Simulation summary

Compound & Symmetry & System & Functional & Remark & Result & lab value \\
\hline
Co2PtNi & Pmmm, no. 47 & - & DFT (LDA) & - & average DOS within approximately ±0.2 eV of the Fermi level 1.180 states/eV per atom; mean Fermi velocity ⟨v_F⟩ 2.768 10⁵ m/s; spin polarization near E_F -71.79 %; largest local magnetic moment (spin contribution) 1.831 Bohr magnetons & - \\
cadmium metavanadate & C2/m, no. 12 & - & PBE0 & - & calculated VBM–CBM gap 4.8 eV & - \\
Ga3AlO6 & Cm & +3% biaxial strain in the (001) plane & GFN1-xTB (tight binding) & - & energy difference ΔE with respect to the unstrained lattice 15.30 meV per atom; ⟨σ_∥⟩ (tension positive) 7.098 GPa & - \\
Na2LiSbO4 & P-6m2 & -1% biaxial strain in the (0001) plane & DFT-PBEsol & - & cell volume per atom 13 A^3/atom & - \\
V2MoSe6 & P42/mnm & - & DFT-PBEsol & - & average DOS within approximately ±0.4 eV of the Fermi level 0.745 states/eV per atom; spin polarization near E_F 9.65 %; largest local magnetic moment (spin contribution) 0.265 Bohr magnetons & - \\
ordered W0.5Mo0.5S2 & - & 2D form, biaxial in-plane strain ε = +2% & DFT-HSE06 & - & calculated direct gap E_g,dir 1.978 eV & - \\
GeSi2O6 & C2, no. 5 & uniaxially strained by +1.2% along [001] & DFT-PBEsol & - & calculated direct gap E_g,dir 4.833 eV & - \\
KNa3Mn4F12 & Pm, no. 6 & - & PBE+U & - & net magnetic moment μ 0.0 μ_B/atom & - \\
CsTlCl3 & Fm-3m & +1% uniaxial strain along [110] & PET-OMAD-S (machine-learned potential) & - & cell volume per atom 34 A^3/atom & - \\
In5GaP6 & P31m, no. 157 & - & DFT-PBEsol & doubtful & static dielectric constant 13 & - \\
PtNi3Si4 & Pm & - & GFN1-xTB (tight binding) & doubtful: it relaxed to a cell whose proportions differ from the given one's by over 8% & cell volume per atom 15 A^3/atom & - \\
ZrTa3Si4 & Pmm2, no. 25 & under 8 GPa & PET-OMAD-S (machine-learned potential) & doubtful: it relaxed to a cell whose proportions differ from the given one's by over 8% & cell volume per atom 15 A^3/atom & - \\
Hf2Nb & P-3m1, no. 164 & under 1 GPa & SCAN & - & calculated VBM–CBM gap 0.0 eV & - \\
CuTe2I & P2_1/c, no. 14 & - & PBE+D3(BJ) & doubtful: it relaxed to a cell whose proportions differ from the given one's by over 8% & m_e* 0.47 mₑ & - \\
AgCuFeO2 & Pnma & - & PBE+U & - & formation energy from the elements -0.9 eV/atom & - \\
selenium & P3_121, no. 152 & -0.75% (0001) biaxial strain & PBE+D3(BJ) & - & harmonic mean of the directional hole effective masses 0.217 mₑ & unstrained Se (trigonal, P3121): hole mass = 1.4 m_e (density-of-states) \\
FeCrSiGe & P2_1, no. 4 & - & MACE-MPA-0 (machine-learned potential) & - & cell volume per atom 12 A^3/atom & - \\
Ta3Nb3C2N & P3, no. 143 & - & DFT-r2SCAN & - & average DOS within approximately ±0.2 eV of the Fermi level 0.315 states/eV per atom & - \\
Pb3GeO4 & Cm, no. 8 & - & rVV10 & - & average of the 4 shortest interatomic distances from the Pb site 2.453 angstrom & - \\
ZrPtS4 & - & 2D form, in-plane uniaxial ε = -2%, ⊥ shortest lattice translation & GFN1-xTB (tight binding) & - & energy difference ΔE with respect to the unstrained lattice 1.683 meV per atom; uniaxial stress (tension positive) -0.694 N/m & - \\
HfWO4 & Pc & at 4 GPa & DFT-PBEsol & - & lattice parameter a 4.974 angstrom; cell parameter along the b axis 4.990 angstrom; c 5.258 angstrom; mass density 11.11 g/cm^3; mean distance to the closest neighbouring atom 2.030 angstrom; average of the 7 shortest interatomic distances from the W site 2.063 angstrom & - \\
ReMoS4 & - & 2D form & DFT-PBEsol & - & formation energy from the elements -0.7 eV/atom & - \\
ZrW4Ti3Si8 & Pm, no. 6 & uniaxially strained by -0.75% along [100] & MACE-MPA-0 (machine-learned potential) & doubtful: it relaxed to a cell whose proportions differ from the given one's by over 8% & energy difference ΔE with respect to the unstrained lattice 0.328 meV per atom; axial stress under uniaxial loading (tensile positive) -0.973 GPa & - \\
platinum diphosphide & C2/c, no. 15 & - & PET-OMat-S (machine-learned potential) & - & bulk modulus 126 GPa & - \\
PZT 50/50 & P4/mmm, no. 123 & under 3 GPa & mBJ & doubtful & m_e* 1.02 mₑ & - \\
δ-tungsten mononitride & - & - & DFT-PBE & - & N(E_F) 0.524 states/eV per atom; mean Fermi velocity ⟨v_F⟩ 6.947 10⁵ m/s & - \\
HfSnSi2O8 & I-4m2, no. 119 & - & DFT (LDA) & - & calculated direct gap E_g,dir 2.485 eV & - \\
Mn3Fe3Sn2 & P-6m2, no. 187 & - & DFT (LDA) & - & average DOS within approximately ±0.2 eV of the Fermi level 0.995 states/eV per atom; spin polarization near E_F -17.49 %; largest local magnetic moment (spin contribution) 2.469 Bohr magnetons & - \\
CaCeFe2O6 & R32, no. 155 & under 8 GPa & DFT-PBEsol & - & relative volume variation -4.391 % & - \\
HfZrVN3 & P-3m1, no. 164 & ordered P-3m1 structure with 33% unlike-atom pairs & WC & - & average DOS within approximately ±0.4 eV of the Fermi level 0.540 states/eV per atom & - \\
ordered CdTe0.5Se0.5 & P-4m2, no. 115 & - & mBJ & - & harmonic mean of the directional hole effective masses 0.348 mₑ & - \\
W2TeO9 & Cmmm, no. 65 & uniaxially strained by -3.6% along [001] & HSE06@PBE & - & calculated direct gap E_g,dir 3.066 eV & - \\